Simulation summary

Compound  Case  Functional  Remark  ⁷¹Ga QCC (C_Q) [MHz]
a-InGaZnO4 (cooling rate 270 K/ps)  Ga atom (bonded to 4 O; 3.81 Å from the defect) at interstitial H (charge -1; as a hydroxyl; nearest metals Ga at 2.5 Å, Zn at 2.6 Å, Zn at 2.7 Å, In at 2.7 Å and Zn at 2.8 Å)  HSE06 on r²SCAN geometries  such values missed their lab check; a learned potential made the glass; it may ionize in a larger cell; metals trap two of the electrons, and in HSE06 such forms are almost never as stable as charge +1; includes a lasting rearrangement of the glass  22.9